DFT results

Formula, Space group, Method, Computed band gap E_g [eV]
cubic Ag9 Ga1 Se6, P2₁3, hybrid DFT (HSE06), 0.66